Simulation summary

When BaZn5Ga7 (space group Imm2) is calculated with r2SCAN meta-GGA, the mean net atomic charge of Ba from Bader analysis is 1.16 e, the mean net atomic charge of Zn from Bader analysis is -0.03 e and the mean net atomic charge of Ga from Bader analysis is -0.14 e.

We ran r²SCAN+rVV10 on Np<sub>3</sub>Rb<sub>4</sub>S<sub>10</sub> (space group I4/mmm, No. 139) and found that its mean net atomic charge of Rb from Bader analysis is 0.84 e, its mean net atomic charge of Np from Bader analysis is 2.00 e and its mean net atomic charge of S from Bader analysis is -0.94 e.

When Co<sub>3</sub>Si<sub>7</sub> (space group Im-3m, No. 229) is calculated with r2SCAN meta-GGA, the mean net atomic charge of Co from Bader analysis is -1.09 e and the mean net atomic charge of Si from Bader analysis is 0.47 e.

When Zn<sub>3</sub>NiTi<sub>4</sub> (space group P4/mmm, No. 123) is calculated with r2SCAN meta-GGA, the mean net atomic charge of Ti from Bader analysis is 1.15 e, the mean net atomic charge of Ni from Bader analysis is -1.38 e and the mean net atomic charge of Zn from Bader analysis is -1.08 e.

We ran r2SCAN meta-GGA on SnHfMg<sub>2</sub> (space group P4/mmm, No. 123) and found that its mean net atomic charge of Mg from Bader analysis is 1.43 e, its mean net atomic charge of Hf from Bader analysis is -0.57 e and its mean net atomic charge of Sn from Bader analysis is -2.29 e.

We ran r2SCAN meta-GGA on Na3Y2US6 (space group C2/m) and found that its mean net atomic charge of Na from Bader analysis is 0.87 e, its mean net atomic charge of Y from Bader analysis is 2.02 e, its mean net atomic charge of U from Bader analysis is 1.94 e and its mean net atomic charge of S from Bader analysis is -1.43 e.

When GaPt<sub>6</sub>V (space group P4/mmm, No. 123) is calculated with r2SCAN meta-GGA, the mean net atomic charge of V from Bader analysis is 1.45 e, the mean net atomic charge of Pt from Bader analysis is -0.40 e and the mean net atomic charge of Ga from Bader analysis is 0.96 e.

We ran r²SCAN+U on EuAmZrVO6 (space group Cm) and found that its mean net atomic charge of Eu from Bader analysis is 1.77 e, its mean net atomic charge of Am from Bader analysis is 1.89 e, its mean net atomic charge of Zr from Bader analysis is 2.59 e, its mean net atomic charge of V from Bader analysis is 1.98 e and its mean net atomic charge of O from Bader analysis is -1.37 e.

We ran r2SCAN meta-GGA on MoPr<sub>2</sub>C<sub>2</sub> (space group P4<sub>2</sub>/mnm, No. 136) and found that its mean net atomic charge of Pr from Bader analysis is 1.30 e, its mean net atomic charge of Mo from Bader analysis is 0.81 e and its mean net atomic charge of C from Bader analysis is -1.70 e.

We ran r2SCAN meta-GGA on Zn<sub>4</sub>Pt<sub>5</sub>Mn (space group P4/mmm, No. 123) and found that its mean net atomic charge of Mn from Bader analysis is 0.99 e, its mean net atomic charge of Pt from Bader analysis is -0.73 e and its mean net atomic charge of Zn from Bader analysis is 0.66 e.

We ran r²SCAN+U on Na2Ba6Mn2Ta2O17 (space group P-3m1) and found that its mean net atomic charge of Na from Bader analysis is 0.87 e, its mean net atomic charge of Ba from Bader analysis is 1.61 e, its mean net atomic charge of Mn from Bader analysis is 1.94 e, its mean net atomic charge of Ta from Bader analysis is 2.93 e and its mean net atomic charge of O from Bader analysis is -1.24 e.

When SnLaGe (space group Cmcm, No. 63) is calculated with r2SCAN meta-GGA, the mean net atomic charge of La from Bader analysis is 1.40 e, the mean net atomic charge of Sn from Bader analysis is -0.45 e and the mean net atomic charge of Ge from Bader analysis is -0.96 e.

When C<sub>16</sub>H<sub>26</sub>N<sub>2</sub>S<sub>2</sub> (space group P-1, No. 2) is calculated with r²SCAN+rVV10, the mean net atomic charge of C from Bader analysis is 0.09 e, the mean net atomic charge of H from Bader analysis is 0.01 e, the mean net atomic charge of N from Bader analysis is -1.13 e and the mean net atomic charge of S from Bader analysis is 0.20 e.

When InTaSe2 (space group P-6m2) is calculated with r2SCAN meta-GGA, the mean net atomic charge of In from Bader analysis is 0.42 e, the mean net atomic charge of Ta from Bader analysis is 1.50 e and the mean net atomic charge of Se from Bader analysis is -0.96 e.

When CrZn<sub>3</sub>N<sub>4</sub> (space group Pmn2<sub>1</sub>, No. 31) is calculated with r2SCAN meta-GGA, the mean net atomic charge of Zn from Bader analysis is 1.17 e, the mean net atomic charge of Cr from Bader analysis is 1.86 e and the mean net atomic charge of N from Bader analysis is -1.35 e.

When SnMnCs<sub>2</sub>Br<sub>6</sub> (space group Fm-3m, No. 225) is calculated with r²SCAN+U+rVV10, the mean net atomic charge of Cs from Bader analysis is 0.87 e, the mean net atomic charge of Mn from Bader analysis is 1.35 e, the mean net atomic charge of Sn from Bader analysis is 1.22 e and the mean net atomic charge of Br from Bader analysis is -0.72 e.